Relaxed structures from a DFT study of the recoil ejection of Mo from the surface of initially bare Mo(100), then modified (added S: 7.6 per nm²)

They can include metastable forms, forms that only their symmetry keeps from distorting, and reference structures, such as a clean host or a free molecule. Many lattices were held, and may come from another functional. Learned potentials proposed many of the starting structures, and made any amorphous part.

A slab (56 Mo and 6 S atoms), relaxed in r2SCAN with the first 16 atoms held:
62
Lattice="8.8926 0 0 0 8.8926 0 0 0 24.8" pbc="T T F"
Mo 2.223 0 2
Mo 6.67 0 2
Mo 0 2.223 2
Mo 4.446 2.223 2
Mo 2.223 4.446 2
Mo 6.67 4.446 2
Mo 0 6.67 2
Mo 4.446 6.67 2
Mo 0 0 3.572
Mo 4.446 0 3.572
Mo 2.223 2.223 3.572
Mo 6.67 2.223 3.572
Mo 0 4.446 3.572
Mo 4.446 4.446 3.572
Mo 2.223 6.67 3.572
Mo 6.67 6.67 3.572
Mo 2.223 0 5.123
Mo 6.67 0 5.123
Mo 0 2.224 5.106
Mo 4.446 2.224 5.106
Mo 2.223 4.447 5.1
Mo 6.67 4.447 5.1
Mo 0 6.668 5.106
Mo 4.446 6.668 5.106
Mo 0 0 6.681
Mo 4.446 0 6.68
Mo 2.223 2.226 6.711
Mo 6.669 2.226 6.711
Mo 0 4.446 6.703
Mo 4.446 4.446 6.702
Mo 2.223 6.666 6.711
Mo 6.67 6.666 6.711
Mo 0 2.239 8.237
Mo 4.446 2.239 8.237
Mo 2.223 4.446 8.211
Mo 6.67 4.446 8.211
Mo 0 6.654 8.237
Mo 4.446 6.654 8.237
Mo 2.224 0 8.26
Mo 6.668 0 8.26
Mo 0 0 9.758
Mo 4.446 0 9.759
Mo 2.223 2.189 9.815
Mo 6.67 2.189 9.815
Mo 0 4.446 9.809
Mo 4.446 4.446 9.808
Mo 2.223 6.704 9.815
Mo 6.67 6.704 9.815
Mo 2.223 4.446 11.195
Mo 6.669 4.446 11.195
Mo 0 1.981 11.371
Mo 4.446 1.986 11.368
Mo 0 6.912 11.371
Mo 4.446 6.906 11.368
Mo 2.219 0 11.623
Mo 6.673 0 11.623
S 2.222 2.374 12.457
S 6.67 2.374 12.458
S 2.223 6.519 12.457
S 6.67 6.519 12.457
S 0 0 12.878
S 4.446 0 12.867
